Computed values

| crystal | space group | theory | result |
|---|---|---|---|
| Hf2WSi2Ge | Cmmm | DFT-r2SCAN | density 11.20 g cm⁻³; mean nearest-neighbor separation 2.736 Å; unit-cell parameter a 4.335 Å; cell length b 4.336 Å; c lattice constant 10.57 Å; mean W-site bond distance (CN = 12) 2.742 Å |
| Mg2TiPN4 | Fmm2 | DFT-PBEsol | density 3.363 g cm⁻³; mean nearest-neighbor separation 1.816 Å; unit-cell parameter a 6.336 Å; cell length b 6.341 Å; c lattice constant 9.020 Å; mean Ti-site bond distance (CN = 4) 2.006 Å |
| hafnium phosphide Hf7P3 | P6_3mc | DFT-r2SCAN | density 12.01 g cm⁻³; mean nearest-neighbor separation 2.608 Å; unit-cell parameter a 9.004 Å; c lattice constant 5.288 Å; average Hf-site bond length (first coordination sphere) 2.632 Å |
| zirconium tantalum germanide Zr2Ta2Ge3 | C2/m | DFT-r2SCAN | density 9.872 g cm⁻³; mean nearest-neighbor separation 2.688 Å; unit-cell parameter a 10.57 Å; cell length b 3.679 Å; c lattice constant 7.127 Å; interaxial angle β in the conventional cell 112.4 degrees |
| Ir3RuCu2 | P4mm | DFT-r2SCAN | density 16.74 g cm⁻³; mean nearest-neighbor separation 2.597 Å; unit-cell parameter a 2.709 Å; c lattice constant 10.88 Å; mean Ru-site bond distance (CN = 12) 2.696 Å |
| Zn2Cd2S2SeTe | Fmm2 | DFT-r2SCAN | density 5.131 g cm⁻³; mean nearest-neighbor separation 2.471 Å |
| Zn2B2SiO7 | P-42_1m | DFT-r2SCAN | density 4.516 g cm⁻³; mean nearest-neighbor separation 1.585 Å; unit-cell parameter a 6.922 Å; c lattice constant 4.489 Å; mean Zn-site bond distance (CN = 8) 2.295 Å |
| In2Ga3As4Sb | R3m | DFT-r2SCAN | density 5.430 g cm⁻³; mean nearest-neighbor separation 2.523 Å; unit-cell parameter a 4.204 Å; c lattice constant 51.57 Å; mean As-site bond distance (CN = 4) 2.567 Å |